DFT results

Compound	Symmetry	System	Functional	Result
fcc palladium	-	(1 1 1) surface plane	the study of adsorption in BEEF-vdW (on RPBE's structures)	BEEF-vdW error estimate for E_ads(H) 0.08 eV; BEEF-vdW ensemble uncertainty in the adsorption energy difference between H and S 0.16 eV
D019 Fe3Sn	P63/mmc	(10-10) surface	the study of adsorption in BEEF-vdW (on RPBE's structures)	BEEF-vdW error estimate for E_ads(H) 0.07 eV; BEEF-vdW error estimate for E_ads(O) 0.22 eV; BEEF-vdW ensemble uncertainty in the adsorption energy difference between H and O 0.23 eV
FeB-type hafnium monosilicide	-	(2 1 0) surface plane	the study of adsorption in BEEF-vdW (on RPBE's structures)	BEEF-vdW error estimate for E_ads(H) 0.06 eV
Cs2Co3S4	Ibam, no. 72	(0 0 1) surface plane	the study of adsorption in BEEF-vdW (on RPBE's structures)	BEEF-vdW error estimate for E_ads(H) 0.27 eV
HfIrCu	Cmcm, no. 63	(1 3 0) surface plane	the study of adsorption in BEEF-vdW (on RPBE's structures)	BEEF-vdW error estimate for E_ads(H) 0.09 eV
AuAs2	C2/c, no. 15	(1 0 0) surface plane	the study of adsorption in BEEF-vdW (on RPBE's structures)	BEEF-vdW error estimate for E_ads(H) 0.08 eV; BEEF-vdW uncertainty in the adsorption energy of OOH 0.22 eV; Bayesian error estimate (BEEF-vdW) for the difference in hydrogen and OOH adsorption energies 0.23 eV
Ti4CO5	C2, no. 5	(1 0 0) surface plane, slab: large	the study of adsorption in BEEF-vdW (on RPBE's structures)	BEEF-vdW error estimate for E_ads(H) 0.09 eV
ScTi3N4	Cmmm	(201) surface, slab: large	the study of adsorption in BEEF-vdW (on RPBE's structures)	BEEF-vdW error estimate for E_ads(H) 0.19 eV; BEEF-vdW error estimate for E_ads(N) 0.09 eV; BEEF-vdW ensemble uncertainty in the adsorption energy difference between H and N 0.21 eV
HfTiGe4	Amm2, no. 38	(1 0 2) surface plane	the study of adsorption in BEEF-vdW (on RPBE's structures)	BEEF-vdW error estimate for E_ads(H) 0.12 eV
MoCoB	Pnma, no. 62	(2 1 0) surface plane	the study of adsorption in BEEF-vdW (on RPBE's structures)	BEEF-vdW error estimate for E_ads(H) 0.07 eV; BEEF-vdW uncertainty in the adsorption energy of CO 0.18 eV; Bayesian error estimate (BEEF-vdW) for the difference in hydrogen and CO adsorption energies 0.13 eV
YZr4N4	C2/m, no. 12	(3 1 -2) surface plane, slab: large	the study of adsorption in BEEF-vdW (on RPBE's structures)	BEEF-vdW error estimate for E_ads(H) 0.15 eV
TaPd12In3	Cmmm, no. 65	(2 4 1) surface plane, slab: large	the study of adsorption in BEEF-vdW (on RPBE's structures)	BEEF-vdW error estimate for E_ads(H) 0.09 eV; BEEF-vdW error estimate for E_ads(O) 0.21 eV; BEEF-vdW ensemble uncertainty in the adsorption energy difference between H and O 0.25 eV
ZrTiC	C2/m, no. 12	(1 0 0) surface plane	the study of adsorption in BEEF-vdW (on RPBE's structures)	BEEF-vdW error estimate for E_ads(H) 0.10 eV
SrNi2Sb2	I4/mmm	(103) surface	the study of adsorption in BEEF-vdW (on RPBE's structures)	BEEF-vdW error estimate for E_ads(H) 0.07 eV; BEEF-vdW error estimate for E_ads(S) 0.17 eV; BEEF-vdW ensemble uncertainty in the adsorption energy difference between H and S 0.18 eV